Simulation summary

formula  space group  system  method  remark  result
cubic iridium  Fm-3m  surface step with line direction [010] on the (100) plane, non-reconstructed, one atomic layer in height  r2SCAN+rVV10 on rescaled PBEsol geometries  this method missed its lab check; not converged with the slab's thickness or the k-mesh  step energy anisotropy β(this step)/β(step ∥ [011]) 1.75
cubic aluminum  Fm-3m  loosely packed step along the [11-2] direction on the (111) facet, non-reconstructed, one atomic layer in height  LDA on rescaled PBEsol geometries  the same calculation in r2SCAN+rVV10 missed its lab check; not converged with the slab's thickness or the k-mesh  ratio of step energies (this one's per length to that of the A step (close-packed, with a square microfacet)) 1.06
cubic tantalum  Im-3m  surface step with line direction [1-11] on the (110) plane, non-reconstructed, one atomic layer in height  RPBE on rescaled PBEsol geometries  the same calculation in r2SCAN+rVV10 missed its lab check  step energy anisotropy β(this step)/β(step ∥ [001]) 1.38; formation energy per unit step length extrapolated to the non-interacting step limit from terrace widths between 6.7 and 14.7 Å 154.4 meV/Å
cubic copper  Fm-3m  surface step with line direction [010] on the (100) plane, non-reconstructed, one atomic layer in height  RPBE on rescaled PBEsol geometries  the same calculation in r2SCAN+rVV10 missed its lab check  step energy anisotropy β(this step)/β(step ∥ [011]) 1.36; formation energy per unit step length extrapolated to the non-interacting step limit from terrace widths between 5.4 and 12.5 Å 60.9 meV/Å
cubic ruthenium aluminide  Pm-3m  [010]-oriented step edge on the aluminum-terminated (100) face, non-reconstructed, one atomic layer in height  r2SCAN+rVV10 on rescaled PBEsol geometries  this method missed its lab check; not resolved from 1  step energy anisotropy β(this step)/β(step ∥ [011]) 1.01
cubic titanium nitride  Fm-3m  surface step with line direction [011] on the (100) plane, non-reconstructed, one atomic layer in height  r2SCAN+rVV10 on rescaled PBEsol geometries  this method missed its lab check  step energy anisotropy β(this step)/β(step ∥ [010]) 1.13; formation energy per unit step length extrapolated to the non-interacting step limit from terrace widths between 4.5 and 13.4 Å 271.3 meV/Å
hexagonal ruthenium  P63/mmc  loosely packed step along the [1-100] direction on the (0001) facet, non-reconstructed, one atomic layer in height  LDA on rescaled PBEsol geometries  the same calculation in r2SCAN+rVV10 missed its lab check; not converged with the slab's thickness or the k-mesh  ratio of step energies (this one's per length to that of the close-packed steps (A and B in turn)) 1.14